DFT results

The etch step *CoF + *F → CoF2(g) (the Co is an adatom, and takes F from the terrace) on Co(0001) with a terrace F density of 1.2 per nm² (0.84 nm^2 surface supercell) was studied in rev-vdW-DF2//r²SCAN+rVV10 (remark: not checked against measurements; the initial surface has a lower form; the open-shell product is less sure), where its reaction energy (to the separated products) equals 2.57 eV.

Within r²SCAN+rVV10//rev-vdW-DF2, the reaction Al(hfac)(CH3)* → Al(CH3)* + hfac* on Rh(100) (hfac: hexafluoroacetylacetonate) (remark: this method puts whole depositions too far uphill) is found to have a reaction energy (each species adsorbed separately) of 0.64 eV.

SiH4* + F* -> SiH3* + HF* on Si/Ti-terminated Ti5Si3 (0001) was studied in optB88-vdW//rev-vdW-DF2 (remark: not checked against measurements; the program warned about an electronic state), where its reaction energy (each species adsorbed separately) equals 2.40 eV.

Within r²SCAN on r²SCAN+rVV10 geometries, the reaction Si-Si + HCl → Si-Cl + H-Si of one molecule with one Si-Si bond in Si40O70 model of amorphous SiOₓ with x = 1.75 (at one representative 2.29 Å bond, attacked Si coordinated to 3 O and 1 Si, leaving Si coordinated to 3 O and 1 Si at 108°, 109° and 111° to that bond) (remark: the same calculation in r2SCAN+rVV10 missed its lab check on reaction energies; the glass is a bond-switching model) is found to have a reaction energy (from the free gas and the empty glass, negative if favourable) of 0.72 eV.

dissociation of adsorbed CH2NCCH into adsorbed CHCN and CH2 on the (101) surface of θ-CuAl2, Al/Cu-terminated was studied in optB88-vdW//rev-vdW-DF2 (remark: not checked against measurements), where its reaction energy (each species adsorbed separately) equals -0.56 eV.

the NiCl* + H* → Ni* + HCl* step on the Al-terminated (10-11) facet of Ni2Al3 was studied in rev-vdW-DF2 (remark: this method puts whole depositions too far uphill), where its reaction energy (each species adsorbed separately) equals 2.36 eV.

The reaction O-H* + O-Al(OH)2* → (O)2Al(OH)* + H2O (condensation; following O-H* + AlMe3 → O-AlMe2* + CH4 and then O-AlMe2* + H2O → O-AlMe(OH)* + CH4 and then O-AlMe(OH)* + H2O → O-Al(OH)2* + CH4; the grafted Al is bonded to one O and one OH of the surface) on hydroxylated α-Al2O3(0001), with 15.3 bridging OH per nm² (1.37 nm² cell) was studied in RPBE//r²SCAN+rVV10 (remark: not checked against measurements), where its reaction energy (to the separated products) equals 0.39 eV, its reaction energy (to the separated products, at the best site found) equals -0.10 eV, its reaction energy (to the adsorbed products, before desorption) equals 0.36 eV and its desorption energy of the gaseous product equals 0.03 eV.

The etch step (*Cl)(*PCl)InCl2 → the surface without it + InCl3(g) (InCl3 leaving; once the site has reacted with 3 Cl2) on pristine InP(110) surface (1.47 nm^2 surface supercell) was studied in HSE06-D3(BJ)//r²SCAN+rVV10 (remark: not checked against measurements), where its reaction energy (to the separated products) equals 1.82 eV and its desorption energy of the gaseous product equals 1.82 eV.

the reaction NH3* → NH2* + H* on Ru(10-15) precovered with 0.6 cymene per nm² (1.69 nm² cell, cymene: p-cymene) was studied in r²SCAN+rVV10//rev-vdW-DF2 (remark: not checked against measurements; the search may have missed a lower arrangement of the layer), where its reaction energy (each species adsorbed separately) equals -0.84 eV.

Within ωB97M-V//r²SCAN+rVV10, the reaction C2H5* + H* → C2H6(g) (recombinative desorption) at two top atoms that face each other across a trough (In-C2H5 and As-H) on otherwise adsorbate-free InAs(110) surface (periodic surface cell, 1.57 nm²) (remark: not checked against measurements) is found to have a reaction energy (to the separated products) of -0.78 eV, a reaction energy (to the adsorbed products, before desorption) of -1.10 eV and a desorption energy of the gaseous product of 0.32 eV.

The reaction CH3* + H* → CH4(g) (recombinative desorption) at the two atoms of one dimer (Ge-CH3 and Ge-H) on Cl/Ge(001)-(2×1), Cl-covered everywhere but the reaction site (periodic surface cell, 2.56 nm²) was studied in RPBE//r²SCAN+rVV10 (remark: not checked against measurements), where its reaction energy (to the separated products) equals 0.38 eV, its reaction energy (to the adsorbed products, before desorption) equals 0.50 eV and its desorption energy of the gaseous product equals -0.11 eV.

the reaction Si2H6* → SiH3SiH2* + H* on Si-terminated Mo3Si(110) precovered with 17.7 F per nm² (1.35 nm² cell) was studied in RPBE//rev-vdW-DF2 (remark: not checked against measurements; the surface itself rearranges; it may split as it lands; the layer rearranges into a higher form than its reference, and a lower one may exist; an adsorbed state may be short-lived), where its reaction energy (each species adsorbed separately) equals 1.70 eV.

the reaction Hf(N(CH3)2)2(NH3)(Cp)* → Hf(N(CH3)2)2(Cp)* + NH3* on Hf/N-terminated HfN(100) was studied in r²SCAN+rVV10//rev-vdW-DF2 (remark: this method puts whole depositions too far uphill), where its reaction energy (each species adsorbed separately) equals -0.76 eV.

Within r²SCAN on r²SCAN+rVV10 geometries, the reaction Si-N + HCl → Si-Cl + H-N of one molecule with one Si-N bond in amorphous-phase Hf2Si2O5N2 (attack on Si bonded to 2 O and 2 N, at one 1.75 Å bond chosen for a low-energy TS, the leaving N linking 3 Si with angles of 110° and 120° to that bond) (remark: the same calculation in r2SCAN+rVV10 missed its lab check on reaction energies; a learned potential made the glass; other bonds change too; the search is unsure in glasses with a metal; the attacked bond doesn't fully break) is found to have a reaction energy (from the free gas and the empty glass, negative if favourable) of 0.80 eV.

the reaction Ir(CH2CHCH2)(CO)3* + H* → Ir(CO)3* + CH3CHCH2* on Ir(100) was studied in optB88-vdW//rev-vdW-DF2 (remark: this method puts whole depositions too far uphill), where its reaction energy (each species adsorbed separately) equals -0.01 eV.

Within r²SCAN+rVV10, the reaction SnH2* → SnH* + H* (decomposition of an adsorbed fragment; the group's H moves to a surface Ge atom that is bonded to its site) bridging neighbouring atoms of two dimers in one row (Si and Si) on otherwise clean Si0.5Ge0.5(001)-(2×1) strained to the Si lattice constant (−2.0%) (periodic surface cell, 2.36 nm²) (remark: not checked against measurements; one random arrangement of the alloy) is found to have a reaction energy (to the product, at the best site found) of -0.59 eV.

Within r²SCAN+rVV10, the etch step (*Si)3Si(CH3) + HF(g) → (*Si)2SiF(CH3) + *SiH (HF breaking the Si-Si back bond) on CH3-terminated Si(111) (one CH3 per top-layer Si) (supercell cross-section 1.15 nm²) (remark: not checked against measurements) is found to have a reaction energy (from the separated reactants to the product, at the best site found) of -0.07 eV.

The reaction O-H* + O-WF5* → (O)2WF4* + HF (later ligand exchange; following O-H* + WF6 → O-WF5* + HF; the grafted W is bonded to one O of the surface) on hydroxylated α-cristobalite SiO2(101) with 4.9 single silanols per nm² (periodic surface cell, 1.63 nm²) was studied in r²SCAN+rVV10 (remark: not checked against measurements), where its reaction energy (to the separated products) equals 0.78 eV, its reaction energy (to the separated products, at the best site found) equals 0.58 eV, its reaction energy (to the adsorbed products, before desorption) equals 0.82 eV and its desorption energy of the gaseous product equals -0.05 eV.

The etch step (*N)3Si(OH) + H2O(g) → (*N)2Si(OH)2 + *NH (H2O breaking the Si-N back bond, with a neighbouring group of the surface as the proton's relay) on a-Si3N4 surface at coverages of 4.3 nm⁻² for NH2 and 4.3 nm⁻² for NH (attack on the 1.73 Å bond of the Si with pre-reaction bonds to O (1.65 Å) and N (1.73, 1.78, 1.79 Å), in a cell of 1.16 nm²) was studied in r²SCAN+rVV10 (remark: not checked against measurements; its edge-sharing tetrahedra may be unusually reactive; one patch of a glass that a learned potential made; one site of one small amorphous model; the surface is metastable, as it has a lower form), where its reaction energy (from the separated reactants to the product) equals -0.33 eV.

Within rev-vdW-DF2//r²SCAN+rVV10, the ligand transfer F* + Sn(acac)2 → acac* + SnF(acac), which hands acac to a top Sc atom (originally bonded to 5 F) on ScF3(100) at its fivefold site (1.62 nm² cell) (remark: not checked against measurements) is found to have a reaction energy (from the separated reactants to the adsorbed products, before desorption) of -1.49 eV and a reaction energy (from the separated reactants to the separated products, in the surface's lowest form found) of -0.99 eV.

Within r²SCAN+rVV10//rev-vdW-DF2, the reaction acac* → CH3C(CH)O* + CH3CO* on Al/Cu-terminated η2-CuAl(001) (axes b < c < a) (acac: acetylacetonate) (remark: not checked against measurements) is found to have a reaction energy (each species adsorbed separately) of 0.18 eV.

Within rev-vdW-DF2, the reaction BBr* + H* → HBr* + B* on W(110) (remark: not checked against measurements) is found to have a reaction energy (each species adsorbed separately) of 1.74 eV.

Within rev-vdW-DF2 on r²SCAN+rVV10 geometries, the reaction As-Se + H2 → As-H + H-Se of one molecule with one As-Se bond in amorphous-phase As2Se3 (a single 2.52 Å bond, picked for its low product energy, between the attacked As (bound to 3 Se) and the leaving Se (bound to 2 As, bond angle 87°)) (remark: the same calculation in r2SCAN+rVV10 missed its lab check on reaction energies; a learned potential made the glass) is found to have a reaction energy (from the free gas and the empty glass, negative if favourable) of 0.31 eV.

Within r²SCAN+rVV10//rev-vdW-DF2, the loss of one H atom from adsorbed CH3CH(CH3)CH(CH3)CH3 to the Al/Ru-terminated RuAl(110) surface, leaving CH3CH(CH3)C(CH3)CH3* and H* (remark: not checked against measurements; the slab's lower magnetic state isn't used) is found to have a reaction energy (each species adsorbed separately) of 0.04 eV.